{"formula": "monoclinic Cu(C₄H₄N₂)(SCN)", "sg": "P2₁, monoclinic", "case": "conduction electrons", "xc": "r2SCAN+SOC", "remark": "The undoped crystal's own electrons and holes change the coefficient by 10 μV/K or more up to 10¹⁸ per cm³ at 900 K, and the second set's often at heavier doping and lower temperature too. Those values hang on the gap, and on giving electrons and holes the same relaxation time. r2SCAN usually makes a gap too narrow. HSE06 gives these bands a gap of 2.49 eV; The electrons are so heavy that they may hop rather than move in bands, which the calculation assumes", "absolute Seebeck coefficient S(T = 900 K) at doping level N = 1e+18 cm⁻³ [μV K⁻¹]": -308}
{"formula": "K2NiF4-type dibarium stannate", "case": "hole carriers", "xc": "HSE06+SOC", "absolute Seebeck coefficient S(T = 900 K) at doping level N = 1e+18 cm⁻³ [μV K⁻¹]": 860, "absolute Seebeck coefficient S(T = 900 K) at doping level N = 1e+19 cm⁻³ [μV K⁻¹]": 661, "absolute Seebeck coefficient S(T = 900 K) at doping level N = 1e+20 cm⁻³ [μV K⁻¹]": 463, "absolute Seebeck coefficient S(T = 900 K) at doping level N = 1e+21 cm⁻³ [μV K⁻¹]": 268}
{"formula": "rhombohedral ZnGeAsP", "sg": "R3m, rhombohedral", "case": "conduction electrons", "xc": "HSE06+SOC", "absolute Seebeck coefficient S(T = 900 K) at doping level N = 1e+18 cm⁻³ [μV K⁻¹]": -65, "absolute Seebeck coefficient S(T = 900 K) at doping level N = 1e+19 cm⁻³ [μV K⁻¹]": -102, "absolute Seebeck coefficient S(T = 900 K) at doping level N = 1e+20 cm⁻³ [μV K⁻¹]": -159}
{"formula": "Bi2Te2O5(TeO3)2", "sg": "P21/c", "case": "holes", "xc": "DFT-HSE06", "remark": "The holes are so heavy that they may hop rather than move in bands, which the calculation assumes", "absolute Seebeck coefficient S(T = 900 K) at doping level N = 1e+18 cm⁻³ [μV K⁻¹]": 780, "absolute Seebeck coefficient S(T = 900 K) at doping level N = 1e+19 cm⁻³ [μV K⁻¹]": 581, "absolute Seebeck coefficient S(T = 900 K) at doping level N = 1e+20 cm⁻³ [μV K⁻¹]": 383, "absolute Seebeck coefficient S(T = 900 K) at doping level N = 1e+21 cm⁻³ [μV K⁻¹]": 187}
{"formula": "monoclinic Cu₂Al₂TeS₃", "sg": "C2, monoclinic", "case": "hole carriers", "xc": "HSE06+SOC", "absolute Seebeck coefficient S(T = 900 K) at doping level N = 1e+18 cm⁻³ [μV K⁻¹]": 786, "absolute Seebeck coefficient S(T = 900 K) at doping level N = 1e+19 cm⁻³ [μV K⁻¹]": 588, "absolute Seebeck coefficient S(T = 900 K) at doping level N = 1e+20 cm⁻³ [μV K⁻¹]": 391, "absolute Seebeck coefficient S(T = 900 K) at doping level N = 1e+21 cm⁻³ [μV K⁻¹]": 201}
{"formula": "27R-SiC", "sg": "R3m", "case": "electrons", "xc": "r2SCAN+SOC", "absolute Seebeck coefficient S(T = 900 K) at doping level N = 1e+18 cm⁻³ [μV K⁻¹]": -608, "absolute Seebeck coefficient S(T = 900 K) at doping level N = 1e+19 cm⁻³ [μV K⁻¹]": -410, "absolute Seebeck coefficient S(T = 900 K) at doping level N = 1e+20 cm⁻³ [μV K⁻¹]": -216, "absolute Seebeck coefficient S(T = 900 K) at doping level N = 1e+21 cm⁻³ [μV K⁻¹]": -90}
{"formula": "orthorhombic IrGa₂", "sg": "Cmcm, orthorhombic", "case": "hole carriers", "xc": "HSE06+SOC", "absolute Seebeck coefficient S(T = 900 K) at doping level N = 1e+21 cm⁻³ [μV K⁻¹]": 2}
{"formula": "Tl2SnCl6", "sg": "Fm-3m", "case": "holes", "xc": "HSE06+SOC", "absolute Seebeck coefficient S(T = 900 K) at doping level N = 1e+18 cm⁻³ [μV K⁻¹]": 768, "absolute Seebeck coefficient S(T = 900 K) at doping level N = 1e+19 cm⁻³ [μV K⁻¹]": 570, "absolute Seebeck coefficient S(T = 900 K) at doping level N = 1e+20 cm⁻³ [μV K⁻¹]": 373, "absolute Seebeck coefficient S(T = 900 K) at doping level N = 1e+21 cm⁻³ [μV K⁻¹]": 190}
{"formula": "hexagonal CaZnGe", "sg": "P6̄m2, hexagonal", "case": "hole carriers", "xc": "HSE06+SOC", "absolute Seebeck coefficient S(T = 900 K) at doping level N = 1e+18 cm⁻³ [μV K⁻¹]": 0, "absolute Seebeck coefficient S(T = 900 K) at doping level N = 1e+19 cm⁻³ [μV K⁻¹]": 0, "absolute Seebeck coefficient S(T = 900 K) at doping level N = 1e+20 cm⁻³ [μV K⁻¹]": 2}
{"formula": "trigonal Bi₄SnTe₇", "sg": "P3̄m1, trigonal", "case": "hole carriers", "xc": "r2SCAN+SOC", "remark": "The undoped crystal's own electrons and holes change the coefficient by 10 μV/K or more up to 10¹⁹ per cm³ at 300 K, up to 10²⁰ at 600 K and up to 10²⁰ at 900 K, and the second set's often at heavier doping and lower temperature too. Those values, of which some even have their sign reversed, hang on the gap, and on giving electrons and holes the same relaxation time. r2SCAN usually makes a gap too narrow. HSE06 gives these bands a gap of 0.06 eV", "absolute Seebeck coefficient S(T = 900 K) at doping level N = 1e+18 cm⁻³ [μV K⁻¹]": -24, "absolute Seebeck coefficient S(T = 900 K) at doping level N = 1e+19 cm⁻³ [μV K⁻¹]": -16, "absolute Seebeck coefficient S(T = 900 K) at doping level N = 1e+20 cm⁻³ [μV K⁻¹]": 51}
{"formula": "orthorhombic Sr₂Al₆O₁₁", "sg": "Pnnm, orthorhombic", "case": "hole carriers", "xc": "HSE06+SOC", "remark": "The holes are so heavy that they may hop rather than move in bands, which the calculation assumes", "absolute Seebeck coefficient S(T = 900 K) at doping level N = 1e+18 cm⁻³ [μV K⁻¹]": 734, "absolute Seebeck coefficient S(T = 900 K) at doping level N = 1e+19 cm⁻³ [μV K⁻¹]": 535, "absolute Seebeck coefficient S(T = 900 K) at doping level N = 1e+20 cm⁻³ [μV K⁻¹]": 336, "absolute Seebeck coefficient S(T = 900 K) at doping level N = 1e+21 cm⁻³ [μV K⁻¹]": 132}
{"formula": "C4H10CuIN2", "sg": "C2/m", "case": "holes", "xc": "HSE06+SOC", "absolute Seebeck coefficient S(T = 900 K) at doping level N = 1e+18 cm⁻³ [μV K⁻¹]": 744, "absolute Seebeck coefficient S(T = 900 K) at doping level N = 1e+19 cm⁻³ [μV K⁻¹]": 545, "absolute Seebeck coefficient S(T = 900 K) at doping level N = 1e+20 cm⁻³ [μV K⁻¹]": 346, "absolute Seebeck coefficient S(T = 900 K) at doping level N = 1e+21 cm⁻³ [μV K⁻¹]": 145}